* Ba2Pd4AuSb3 [P-4m2]: r2SCAN meta-GGA quadrupole coupling size (Au) 209 MHz, highest NQR line (Au) 104 MHz
* SrAg₃Au [Cmcm]: r2SCAN meta-GGA quadrupole coupling size (Au) 352 MHz, highest NQR line (Au) 176 MHz
* Cs₄AuSe [I4₁/amd]: r2SCAN meta-GGA quadrupole coupling size (Au) 90.4 MHz, highest NQR line (Au) 45.2 MHz
* Pd2AuGa2 [P4/mbm]: r2SCAN meta-GGA quadrupole coupling size (Au) 10.3 MHz, highest NQR line (Au) 5.14 MHz
* CaLaC [C2/m]: r2SCAN meta-GGA quadrupole coupling size (La) 60.3 MHz, highest NQR line (La) 12.8 MHz, field gradient Vzz (C) -4.34 ×10²¹ V/m², field gradient's asymmetry (C) 0.00
* Ca₄IrAu [C2/c]: r2SCAN meta-GGA quadrupole coupling size (Au) 129 MHz, highest NQR line (Au) 67.0 MHz
* BaPt₂GaGe [P4/nmm]: r2SCAN meta-GGA quadrupole coupling size (Ge) 0.352 MHz, highest NQR line (Ge) 0.059 MHz
* Sr₂Ir₂In₃ [C2/m]: r2SCAN meta-GGA quadrupole coupling size (Ir) 414 MHz, highest NQR line (Ir) 232 MHz
* CaHgGe [P6₃mc]: r2SCAN meta-GGA quadrupole coupling size (Hg) 202 MHz, highest NQR line (Hg) 101 MHz, field gradient Vzz (Ge) 0.58 ×10²¹ V/m², quadrupole coupling size (Ge) 2.76 MHz, highest NQR line (Ge) 0.459 MHz
* SrMg₅Au₂ [Immm]: r2SCAN meta-GGA quadrupole coupling size (Au) 83.8 MHz, highest NQR line (Au) 42.2 MHz
* KAuZrTe₃ [P2₁/m]: r2SCAN+rVV10 quadrupole coupling size (Au) 72.7 MHz, highest NQR line (Au) 37.9 MHz
* CuAuSeS3 [P21/m]: r2SCAN meta-GGA quadrupole coupling size (Au) 293 MHz, highest NQR line (Au) 147 MHz